Compound  Space group  Case  Functional  Remark  Result
LaFeSi3  I4mm  neutral Fe vacancy, 25-atom cell  WC  -  density of states within about 0.4 eV of the Fermi energy 0.439 states/eV per atom
(010) Pb5CdS6 surface  C2/m, monoclinic  12.3 Å thick  HISS+SOC  doubtful: it includes the strain energy of another functional's geometry  specific surface energy 0.2 J/m²
(11-20) Hf3ZrN3 surface  R3m, rhombohedral  4.8 Å thick  PBEsol  -  WF 3.4 eV
ordered RbCl0.2I0.8  Immm, orthorhombic  -  WC  doubtful: it includes the strain energy of another functional's geometry  formation enthalpy -1.9 eV per atom
Ir3Si  I4/mcm, tetragonal  point defect Cd_{Ir} (12-fold site), 16.7% Cd doping  LDA  -  density of states within about 0.4 eV of the Fermi energy 0.489 states/eV per atom
Cd5HgSeTe5  P3m1  neutral Te interstitial, 36-atom cell  HISS  -  computed widest DOS gap near the Fermi level E_F 1.375 eV; computed ε(lowest unoccupied) − ε(highest occupied) 1.375 eV
Ti2CF2 MXene  -  neutral point defect F_{i}, supercell size: 35 atoms  LDA  -  density of states within about 0.4 eV of the Fermi energy 0.320 states/eV per atom
Pt3AgCu8  -  (001) film, about 13 Å thick ({111} on the underlying cubic axes), with Ir for the outermost Cu  HSE06  doubtful: the cells may differ in a second way, such as a distortion that only some of them made, so their differences needn't come from the stated change  density of states within about 0.2 eV of the Fermi energy 0.421 states/eV per atom
PtAu5Ag4  P4/mmm, tetragonal  -  EAM (force field)  -  bulk modulus K 142 GPa
BaMnFeP2  I-4m2, tetragonal  -  PBEsol  -  c13 75.18 GPa; c33 99.90 GPa; c44 58.69 GPa; maximum spin magnetic moment on a single atom 0.823 μB; Poisson's ratio ν_H in the Hill approximation 0.280; longitudinal wave speed c_L in a polycrystal 5.140 km/s
(001) CoAl12 surface  Im-3, cubic  11.1 Å thick  MACE-MPA-0 (machine-learned potential)  -  specific surface energy 1.0 J/m²
EuVO4  I41/a  (001) surface, 8.5 Å film  r²SCAN  -  CBM depth below vacuum 7.0 eV